Simulation summary

Ta2Nb2Ru [I4/mmm] / r²SCAN+rVV10 / average DOS within approximately ±0.2 eV of the Fermi level 0.567 states/eV per atom
C15 EuPt₂, Ir substitutional on Pt, substitution level 1/16 / GGA-PBEsol (remark: doubtful) / average DOS within approximately ±0.4 eV of the Fermi level 2.635 states/eV per atom
orthorhombic Sc₅Pd₂As [Fmmm], neutral As monovacancy, 32-atom cell, chemical potentials of the pure elements / r²SCAN+SOC (remark: doubtful: it includes the strain energy of another functional's geometry) / formation energy E_f 4.26 eV
Co₅NiGa₆, film, in (010) orientation,, around 12 Å thick, {110} surface in the parent cubic setting, substitutional Fe on the outermost Co sites / HSE / calculated VBM–CBM gap 0.00 eV
orthorhombic SrSeO₄ [Cmcm], (001) face, 11.3-Å-thick slab / r²SCAN / surface energy γ 0.36 J/m²
MnAg4Pt4 [Cm] / r²SCAN / calculated VBM–CBM gap 0.00 eV
monoclinic ScClI₂ [C2/m] / rVV10 / volume per atom 35.4 Å³/atom
hexagonal LaGdCd₆ [P6̄m2] / GGA-PBEsol / D_calc 8.435 g/cm³ / ⟨dNN⟩ 3.096 Å / avg. distance from Gd to its 12 NNs 3.262 Å / avg. distance from La to its 12 NNs 3.284 Å
hexagonal Hf₄AlC₂Sb [P6̄m2], Ge substitutional on Sb, substitution level 1/4 / r²SCAN / substitutional energy -0.32 eV
La6Co2N [C2/m], (110) surface, 14.9 Å film / BEEF-vdW / average DOS within approximately ±0.2 eV of the Fermi level 1.078 states/eV per atom
Co3PtNi2 [C2/m] / GGA-PBEsol (remark: without LO-TO splitting) / highest phonon wavenumber at q = 0 (without LO–TO splitting) 287 cm⁻¹
IrWO5 [Amm2], neutral O vacancy (next to 1 Ir and 1 W), 28-atom cell, from the pure elements / mBEEF (remark: doubtful: it includes the strain energy of another functional's geometry) / formation energy E_f 3.74 eV
orthorhombic La₃Pd₂Pt₂Ga₄ [Immm] / r²SCAN / volume per atom 21.4 Å³/atom
tetragonal Ba₂CuN₂ [I4/mmm], (100) face, 4.0-Å-thick slab / HSE (remark: doubtful: it includes the strain energy of another functional's geometry) / surface energy γ 0.51 J/m²
LaCoNiP₂, film, in (100) orientation,, thickness ≈ 8 Å, Sc substituted for the outermost La / r²SCAN / average DOS within approximately ±0.2 eV of the Fermi level 0.558 states/eV per atom
monoclinic ordered Mg₀.₂₅Hg₀.₂₅Zn₀.₅S [Cm] / HSE / E_f -0.92 eV atom⁻¹